First-principles data

quartz-type germanium dioxide, gold-on-germanium substitution by DD-RSH-CAM (remark: this charge state isn't settled) -> minimum Au–O interatomic distance in charge state +5 1.88 Å, distance of the Au atom from the lattice site, charge +5 2.00 Å